| Crystal | Space group | Theory | Formation energy [eV per atom] | experiment |
|---|---|---|---|---|
| Cs4Ge5Sn4 | I4mm | r²SCAN+rVV10 | -0.24 | - |
| Al16Hf16InNi31 | I-43m | r²SCAN | -0.60 | - |
| N8O2Sc2Zr7 | R-3m | r²SCAN | -2.19 | - |
| As4Ba4O3Zn5 | Pmna | r²SCAN | -1.42 | - |
| sodium cerate | C2/m | r²SCAN | -2.67 | - |
| PbSn7Te8 | Pmmm | r²SCAN+rVV10 | -0.31 | - |
| disodium ditungstate | P2_1/c | r²SCAN | -2.33 | Na2W2O7 (Cmce): formation enthalpy = -574.8 kcal/mol (298 K) |
| CuPt2O3 | P2/m | r²SCAN | -0.57 | - |
| LaN2 | C2/c | r²SCAN | -1.05 | - |
| As3Rh4Se5 | R3 | r²SCAN | -0.60 | - |
| CsCuSe2 | Cmcm | r²SCAN+rVV10 | -0.64 | - |
| O2SrTl2 | R-3m | HSE06 | -1.42 | - |